Relaxed structures from a DFT study of interstitial Li at the P core of the 30° Shockley partial in InP (F-43m)

They can include metastable forms and reference structures, such as a clean host or a free molecule. Learned potentials proposed many of the starting structures, and made any amorphous part.

The defect in the dipole's cell (In288LiP288, charge -1), relaxed in r2SCAN:
577
Lattice="22.3452 -20.4671 0.9988 21.172 20.4671 -0.9253 0 0 16.707" pbc="T T T"
P 13.009 9.831 -0.414
In 27.55 7.219 -0.254
P 27.515 9.775 -0.254
In 15.449 10.649 -0.28
In 29.91 10.643 -0.338
P 17.892 6.381 -0.229
P 25.144 6.373 -0.195
In 20.316 7.226 -0.189
P 20.285 9.78 -0.205
In 22.7 10.627 -0.2
P 15.469 13.205 -0.248
P 22.699 13.183 -0.159
In 17.895 14.048 -0.17
In 25.105 14.033 -0.195
In 25.221 3.818 -0.135
P 17.966 16.604 -0.074
P 25.13 16.588 -0.109
In 20.389 17.47 -0.052
In 15.865 0.422 0.033
In 22.944 0.412 0.023
P 13.518 -0.474 0.137
In 27.997 -2.976 0.232
In 13.546 -3.034 0.298
P 32.975 -3.731 0.366
In 11.178 -6.562 0.489
In 32.947 -6.308 0.481
P 11.222 -4.046 0.502
P 8.739 -7.283 0.625
In 6.347 -3.011 0.744
In 35.416 -2.92 0.851
P 6.393 -0.448 0.881
In 4.059 0.463 0.998
P 42.961 -0.44 1.103
In 40.567 0.425 1.169
P 4.394 3.001 1.246
P 35.619 -0.39 1.281
In 6.843 3.827 1.31
P 6.896 6.388 1.416
In 35.924 3.888 1.519
P 35.969 6.438 1.559
In 9.299 7.253 1.61
P 9.967 -0.629 1.651
P 11.879 2.933 1.713
P 33.52 3.13 1.689
Li 11.833 5.475 1.682
In 31.147 7.287 1.704
P 31.132 9.833 1.733
In 11.792 10.69 1.664
In 14.367 3.77 1.85
P 14.222 6.373 1.759
P 28.763 6.387 1.828
P 16.647 9.785 1.825
In 26.314 10.626 1.841
In 28.828 3.827 1.889
P 21.526 6.374 1.904
In 16.686 7.231 1.851
In 23.939 7.222 1.894
P 23.905 9.778 1.885
In 19.076 10.63 1.882
P 19.09 13.188 1.922
P 26.306 13.182 1.879
In 21.506 14.042 1.939
P 31.263 -0.448 1.978
P 19.192 2.97 1.956
P 26.429 2.97 1.957
In 21.605 3.819 1.97
P 21.565 16.6 2.033
In 23.976 17.466 2.006
P 24.178 -0.442 2.109
In 19.354 0.419 2.134
In 26.577 0.417 2.071
P 16.954 -0.435 2.185
In 12.247 0.384 2.153
P 19.526 -17.483 2.299
In 21.931 -16.62 2.251
P 22.003 -14.062 2.336
In 24.417 -13.209 2.341
In 21.996 -6.394 2.338
P 21.931 -3.839 2.262
In 17.105 -2.989 2.3
In 24.343 -2.993 2.268
In 33.508 0.664 2.333
In 17.199 -13.194 2.398
P 24.443 -10.651 2.371
P 17.202 -10.64 2.427
In 19.61 -9.795 2.375
In 26.861 -9.801 2.414
P 19.585 -7.24 2.357
P 26.856 -7.244 2.382
In 14.754 -6.408 2.449
P 14.71 -3.851 2.408
P 29.232 -3.832 2.354
In 31.652 -2.944 2.392
In 29.276 -6.387 2.457
In 9.964 -3.095 2.492
P 31.721 -10.655 2.556
In 12.376 -9.819 2.568
P 12.358 -7.269 2.612
P 34.163 -7.206 2.598
In 7.535 -6.436 2.721
In 36.599 -6.39 2.829
P 7.561 -3.884 2.784
In 7.819 0.408 2.827
P 36.658 -3.833 2.921
In 39.106 -3.006 3.021
P 2.971 -0.441 3.106
P 39.369 -0.457 3.239
In 0.584 0.435 3.164
In 36.979 0.377 3.35
P 8.104 2.919 3.384
P 37.095 2.96 3.572
P 10.585 6.299 3.718
In 34.774 7.269 3.665
In 10.55 3.659 3.805
In 32.379 3.988 3.805
P 32.345 6.516 3.796
P 13.008 9.814 3.774
In 29.926 10.657 3.833
In 27.557 7.237 3.917
In 13.027 7.259 3.887
P 27.525 9.792 3.92
In 15.441 10.651 3.909
P 15.457 13.21 3.931
P 15.543 2.958 3.992
P 30.036 2.971 3.964
In 17.971 3.811 4.032
In 25.221 3.822 4.038
P 17.885 6.37 3.954
P 25.153 6.379 3.979
In 20.31 7.222 3.986
P 20.286 9.779 3.972
In 22.702 10.631 3.977
P 22.714 13.19 4.016
In 17.884 14.046 4.013
In 25.124 14.047 3.982
In 30.123 0.392 4.106
P 22.82 2.968 4.065
P 17.944 16.602 4.116
P 25.187 16.609 4.066
In 20.365 17.465 4.13
P 20.587 -0.441 4.209
P 27.733 -0.448 4.196
In 15.67 0.406 4.24
In 22.98 0.417 4.189
P 23.124 -17.475 4.338
In 25.542 -16.613 4.343
In 20.723 -2.993 4.346
In 18.313 -16.629 4.396
P 25.622 -14.055 4.435
In 20.794 -13.21 4.43
P 23.208 -7.243 4.434
In 18.38 -6.399 4.45
P 18.322 -3.845 4.381
P 25.565 -3.844 4.376
In 27.983 -2.99 4.418
P 13.227 -0.437 4.378
P 18.387 -14.066 4.473
In 28.041 -13.202 4.504
P 20.812 -10.65 4.462
P 28.087 -10.641 4.514
In 16.003 -9.801 4.527
In 23.225 -9.8 4.456
P 15.978 -7.25 4.519
In 25.626 -6.399 4.46
P 32.989 -3.72 4.541
In 13.479 -2.992 4.476
P 13.603 -10.655 4.623
In 30.509 -9.78 4.631
P 30.531 -7.21 4.566
In 11.115 -6.361 4.675
In 32.952 -6.301 4.658
P 11.061 -3.77 4.697
P 8.733 -7.258 4.8
In 6.431 -3.006 4.916
In 35.456 -2.964 5.023
P 6.725 -0.447 5.016
In 4.285 0.424 5.144
In 33.594 0.656 5.131
P 42.879 -0.443 5.293
In 40.49 0.429 5.373
P 4.432 2.981 5.415
P 35.84 -0.467 5.485
In 6.867 3.815 5.473
P 6.931 6.379 5.579
In 35.952 3.896 5.678
P 35.977 6.444 5.741
In 9.352 7.218 5.801
In 11.793 10.691 5.847
P 11.846 2.87 5.941
P 33.565 3.107 5.862
In 31.14 7.298 5.902
P 31.128 9.84 5.914
In 14.273 3.787 6.045
In 28.815 3.833 6.03
P 14.243 6.356 5.961
P 28.757 6.392 6
In 16.67 7.222 6.035
P 16.653 9.781 6
In 26.311 10.619 6.018
P 19.199 2.971 6.133
P 26.42 2.971 6.131
In 21.609 3.819 6.146
P 21.527 6.374 6.078
In 23.939 7.22 6.067
P 23.903 9.775 6.061
In 19.076 10.629 6.059
P 19.096 13.187 6.094
P 26.299 13.172 6.062
In 21.511 14.044 6.11
P 31.47 -0.376 6.181
P 21.573 16.602 6.197
In 23.982 17.475 6.163
P 16.974 -0.444 6.288
P 24.152 -0.446 6.301
In 19.368 0.419 6.271
In 26.541 0.417 6.271
In 21.915 -16.616 6.43
P 21.928 -3.841 6.449
P 19.507 -17.48 6.476
P 21.997 -14.058 6.513
In 24.409 -13.198 6.521
P 24.444 -10.641 6.547
P 19.584 -7.24 6.543
In 21.994 -6.396 6.52
P 14.712 -3.862 6.536
P 29.259 -3.808 6.528
In 17.105 -2.996 6.457
In 24.339 -2.996 6.451
In 17.207 -13.19 6.575
P 17.205 -10.637 6.612
In 19.612 -9.795 6.557
In 26.864 -9.792 6.596
P 26.866 -7.232 6.559
In 14.76 -6.416 6.606
In 29.288 -6.369 6.635
In 31.682 -2.899 6.569
In 12.091 0.377 6.576
P 31.731 -10.679 6.727
In 12.376 -9.826 6.704
P 12.361 -7.278 6.702
P 34.159 -7.206 6.776
In 7.528 -6.456 6.91
In 9.926 -3.105 6.925
In 36.595 -6.395 7.02
P 7.528 -3.91 7.005
P 36.645 -3.839 7.129
In 39.085 -2.992 7.21
P 2.997 -0.429 7.197
In 7.676 0.442 7.241
In 0.603 0.435 7.281
P 39.309 -0.44 7.463
In 36.918 0.456 7.606
P 8.084 2.964 7.581
P 9.923 -0.636 7.761
P 37.097 3.01 7.762
In 34.761 7.281 7.841
In 10.554 3.739 7.947
P 10.577 6.323 7.902
P 13.006 9.797 7.947
In 32.364 3.905 7.953
P 32.352 6.458 7.962
In 12.995 7.225 8.016
In 29.91 10.64 8.015
P 15.562 2.97 8.148
P 29.999 3.004 8.129
P 17.902 6.384 8.13
In 27.55 7.218 8.098
P 20.287 9.781 8.149
P 27.515 9.774 8.099
In 15.436 10.637 8.081
P 15.466 13.197 8.107
In 30.178 0.457 8.21
P 22.817 2.966 8.246
In 17.974 3.831 8.202
In 25.221 3.818 8.219
P 25.144 6.373 8.158
In 20.32 7.226 8.164
In 22.701 10.628 8.153
P 22.7 13.183 8.194
In 17.892 14.045 8.185
In 25.106 14.033 8.159
P 25.13 16.588 8.245
P 27.785 -0.432 8.343
P 17.964 16.601 8.279
In 20.387 17.469 8.302
P 20.541 -0.436 8.394
In 15.859 0.434 8.391
In 22.944 0.412 8.377
P 23.128 -17.475 8.502
In 25.549 -16.615 8.502
In 20.705 -2.988 8.524
P 13.524 -0.491 8.5
In 18.326 -16.618 8.583
P 25.631 -14.057 8.598
In 20.798 -13.206 8.611
P 20.819 -10.648 8.64
In 23.231 -9.797 8.635
P 23.216 -7.241 8.611
In 18.365 -6.394 8.628
In 25.634 -6.393 8.636
P 18.299 -3.838 8.56
P 25.578 -3.837 8.551
In 27.997 -2.976 8.587
P 18.392 -14.058 8.654
In 28.058 -13.218 8.667
P 28.091 -10.653 8.687
In 15.986 -9.798 8.704
P 15.958 -7.243 8.7
P 30.53 -7.222 8.74
P 32.975 -3.731 8.72
In 13.552 -3.045 8.652
P 13.576 -10.631 8.801
In 30.515 -9.795 8.802
In 11.179 -6.571 8.842
In 32.947 -6.309 8.837
P 11.227 -4.055 8.855
P 8.739 -7.286 8.978
In 6.346 -3.01 9.098
In 35.416 -2.921 9.205
P 6.386 -0.446 9.235
In 4.054 0.468 9.352
P 42.958 -0.441 9.458
In 40.565 0.425 9.523
P 35.619 -0.389 9.635
P 4.398 3.003 9.599
In 6.85 3.83 9.659
P 6.921 6.389 9.771
In 35.924 3.888 9.873
P 35.968 6.438 9.913
P 9.97 -0.644 10.005
P 33.519 3.13 10.043
In 9.357 7.213 9.967
In 11.793 10.685 10.014
P 11.891 2.918 10.067
P 14.247 6.38 10.112
In 31.146 7.286 10.057
P 31.131 9.832 10.087
In 14.302 3.82 10.199
In 28.828 3.827 10.242
P 28.762 6.387 10.182
In 16.672 7.23 10.204
In 23.941 7.222 10.248
P 16.655 9.787 10.178
P 23.906 9.778 10.238
In 19.077 10.634 10.235
In 26.314 10.625 10.195
P 26.306 13.181 10.232
P 31.262 -0.447 10.331
P 19.19 2.972 10.31
P 26.43 2.971 10.311
In 21.602 3.82 10.324
P 21.531 6.375 10.258
P 19.092 13.191 10.275
In 21.507 14.044 10.292
In 26.577 0.417 10.424
P 21.565 16.601 10.386
In 23.976 17.466 10.358
P 16.954 -0.432 10.537
P 24.178 -0.442 10.463
In 12.244 0.405 10.497
In 19.353 0.422 10.487
In 21.929 -16.619 10.604
P 21.931 -3.839 10.616
In 24.343 -2.992 10.622
P 19.524 -17.483 10.653
P 22.005 -14.061 10.689
In 24.421 -13.21 10.694
P 24.445 -10.651 10.724
In 19.609 -9.795 10.729
P 19.585 -7.24 10.712
P 26.857 -7.245 10.736
In 21.995 -6.394 10.692
P 29.232 -3.835 10.707
In 17.106 -2.986 10.653
In 31.651 -2.944 10.745
In 33.507 0.664 10.686
In 17.199 -13.193 10.752
P 17.201 -10.64 10.781
In 26.864 -9.804 10.767
In 14.756 -6.413 10.803
In 29.278 -6.392 10.81
P 14.715 -3.858 10.763
In 9.964 -3.11 10.841
P 31.727 -10.678 10.91
In 12.376 -9.822 10.922
P 12.359 -7.273 10.965
P 34.163 -7.208 10.951
In 7.534 -6.439 11.074
P 7.56 -3.889 11.135
In 36.598 -6.391 11.182
In 7.819 0.423 11.164
P 36.658 -3.834 11.275
In 39.105 -3.006 11.374
P 2.969 -0.441 11.459
In 0.582 0.435 11.518
P 39.369 -0.457 11.593
In 36.979 0.377 11.704
P 8.128 2.926 11.727
P 37.095 2.961 11.926
In 34.774 7.269 12.02
In 10.585 3.721 12.088
P 10.588 6.309 12.078
P 32.344 6.517 12.15
P 13.008 9.796 12.12
In 32.379 3.989 12.159
In 13 7.224 12.171
In 29.926 10.656 12.187
P 15.529 2.968 12.324
P 30.036 2.971 12.317
P 17.896 6.372 12.3
P 25.153 6.379 12.334
In 20.314 7.222 12.339
In 27.557 7.237 12.272
P 20.289 9.78 12.324
P 27.525 9.792 12.274
In 15.434 10.645 12.253
In 22.704 10.632 12.33
P 15.456 13.206 12.283
In 25.125 14.048 12.335
P 22.82 2.969 12.418
In 17.957 3.814 12.38
In 25.221 3.823 12.392
P 22.716 13.191 12.369
In 17.883 14.045 12.365
P 25.188 16.609 12.418
P 27.733 -0.448 12.55
In 22.98 0.417 12.542
In 30.122 0.392 12.46
P 17.944 16.601 12.469
In 20.364 17.464 12.483
P 20.587 -0.441 12.562
In 15.663 0.419 12.584
P 23.123 -17.474 12.69
In 18.313 -16.628 12.75
In 25.541 -16.612 12.692
P 18.322 -3.845 12.734
P 25.565 -3.845 12.729
In 20.723 -2.992 12.7
P 13.23 -0.445 12.713
P 18.387 -14.066 12.827
P 25.628 -14.055 12.788
In 20.794 -13.21 12.782
P 20.812 -10.65 12.815
In 23.225 -9.8 12.808
P 23.208 -7.243 12.788
In 18.38 -6.399 12.803
In 25.626 -6.4 12.812
In 13.481 -2.994 12.827
In 27.983 -2.99 12.77
In 28.053 -13.207 12.851
P 28.09 -10.644 12.868
In 16.002 -9.801 12.882
P 15.977 -7.25 12.876
P 30.533 -7.217 12.919
P 32.989 -3.719 12.893
P 13.602 -10.655 12.978
In 30.516 -9.79 12.977
In 11.116 -6.363 13.026
In 32.95 -6.3 13.007
P 11.063 -3.774 13.047
P 8.733 -7.258 13.153
In 6.432 -3.006 13.265
In 35.456 -2.964 13.375
P 6.731 -0.446 13.354
In 4.289 0.425 13.492
In 33.594 0.657 13.484
P 42.879 -0.444 13.647
In 40.491 0.429 13.727
P 35.84 -0.466 13.838
P 4.432 2.981 13.763
In 6.867 3.812 13.801
P 6.932 6.376 13.94
In 35.951 3.897 14.032
P 35.977 6.445 14.095
In 9.357 7.218 14.118
P 33.564 3.107 14.216
In 11.792 10.696 14.175
P 11.848 2.871 14.252
P 14.248 6.358 14.27
In 31.14 7.299 14.256
P 16.654 9.783 14.348
P 31.128 9.841 14.268
In 14.271 3.79 14.384
In 28.815 3.833 14.384
P 21.527 6.374 14.434
P 28.757 6.392 14.355
In 16.674 7.224 14.371
In 23.939 7.22 14.422
P 23.903 9.775 14.415
In 19.078 10.63 14.409
In 26.312 10.62 14.372
P 19.097 13.188 14.447
P 26.3 13.174 14.416
P 31.47 -0.375 14.534
P 19.198 2.97 14.478
P 26.42 2.971 14.484
In 21.609 3.818 14.497
In 21.512 14.045 14.463
In 23.984 17.475 14.516
P 16.973 -0.443 14.631
In 19.367 0.419 14.622
In 26.541 0.417 14.625
P 21.574 16.602 14.55
P 24.152 -0.446 14.655
P 19.507 -17.48 14.829
In 21.916 -16.616 14.783
P 21.928 -3.841 14.802
In 17.103 -2.995 14.808
In 24.339 -2.996 14.804
P 21.996 -14.058 14.865
In 17.207 -13.19 14.929
In 24.409 -13.199 14.869
P 24.444 -10.641 14.899
In 19.612 -9.794 14.91
In 26.864 -9.792 14.944
P 19.584 -7.239 14.896
P 26.865 -7.232 14.911
In 21.994 -6.396 14.873
P 14.709 -3.857 14.893
P 29.259 -3.808 14.88
In 31.681 -2.899 14.921
In 12.089 0.377 14.897
P 17.204 -10.637 14.966
In 14.758 -6.412 14.962
In 29.288 -6.369 14.984
P 31.729 -10.677 15.09
In 12.376 -9.824 15.059
P 12.36 -7.275 15.056
P 34.159 -7.202 15.125
In 7.529 -6.452 15.263
In 9.928 -3.096 15.27
In 36.596 -6.393 15.369
P 7.53 -3.906 15.356
P 36.646 -3.838 15.482
P 3.003 -0.429 15.547
In 39.085 -2.991 15.563
In 0.607 0.435 15.633
In 7.678 0.426 15.585
P 39.309 -0.44 15.817
P 8.053 2.955 15.928
In 36.918 0.456 15.959
P 9.935 -0.628 16.098
P 37.097 3.011 16.116
In 10.515 3.693 16.23
In 34.761 7.282 16.195
In 32.364 3.905 16.306
P 10.591 6.318 16.276
P 32.353 6.459 16.315
In 13.037 7.282 16.293
P 15.573 2.96 16.48
P 29.999 3.004 16.482
In 30.178 0.458 16.564
P 22.816 2.965 16.598
In 17.986 3.827 16.551
P 20.54 -0.436 16.746
P 27.785 -0.431 16.696
P 23.13 -17.476 16.855
In 18.327 -16.618 16.937
In 25.551 -16.616 16.852
P 18.298 -3.836 16.912
P 25.578 -3.837 16.904
In 20.704 -2.989 16.877
P 18.392 -14.059 17.007
P 25.623 -14.058 16.95
In 20.798 -13.206 16.963
In 28.045 -13.214 17.012
P 28.087 -10.65 17.04
P 20.819 -10.648 16.993
In 23.23 -9.797 16.988
P 23.216 -7.241 16.965
In 18.364 -6.393 16.981
In 25.633 -6.392 16.988
In 15.986 -9.796 17.058
In 30.506 -9.783 17.148
P 15.957 -7.24 17.054
P 30.527 -7.214 17.093
P 13.575 -10.629 17.155
